Simulation summary

Calculations on Fr₅HF₄ (space group I4/m, no. 87) with mBEEF yield a calculated band gap of 3.41 eV.

Calculations on Lu4PAsBi2 (space group P2/m) with PET-OMat-S (machine-learned potential) (remark: without LO-TO splitting) yield a highest zone-center phonon frequency of 250 cm⁻¹.

Calculations on Nb₂W (space group I4/mmm, no. 139) with rev-vdW-DF2 yield a volume of 17.2 Å³ per atom.

With HSE06+D3(BJ), we obtain for Al₂S₂Se (space group C2/m, no. 12) a calculated band gap of 2.78 eV.